First-principles data

We ran PBEsol on stannite-type Cu2ZnGeS4 and found that its onset of strong absorption (10 per μm) is 1.524 eV, its reflectance at 589 nm is 26.71 %, its refractive index at 589 nm is 2.964, its extinction coefficient at 589 nm is 0.681, its refractive index at 193 nm is 2.451 and its extinction coefficient at 193 nm is 1.944. In experiments on Cu2ZnGeS4 (phase not stated), the refractive index is 2.65 (at 886 nm, at photon energy 1.4 eV). When Yb4As2O in #139 is calculated with r²SCAN, the onset of strong absorption (10 per μm) is 2.378 eV, the reflectance at 589 nm is 27.25 %, the refractive index at 589 nm is 3.155, the extinction coefficient at 589 nm is 0.289, the refractive index at 193 nm is 1.695 and the extinction coefficient at 193 nm is 1.615. We ran LAK on alpha-TeO2 in P41212 (+3% biaxial strain in the (001) plane, other dimensions held) and found that its onset of strong absorption (10 per μm) is 3.865 eV, its reflectance at 589 nm is 15.26 %, its refractive index at 589 nm is 2.282, its extinction coefficient at 589 nm is 0.000, its refractive index at 193 nm is 1.828 and its extinction coefficient at 193 nm is 1.345. In experiments on unstrained TeO2 (P41212), the refractive index is 2.35. We ran LDA on CuAlS2 in #43 and found that its onset of strong absorption (10 per μm) is 2.954 eV, its reflectance at 589 nm is 25.23 %, its refractive index at 589 nm is 3.014, its extinction coefficient at 589 nm is 0.115, its refractive index at 193 nm is 2.918 and its extinction coefficient at 193 nm is 2.026. In experiments on CuAlS2 (chalcopyrite, I-42d), the refractive index is 2.4.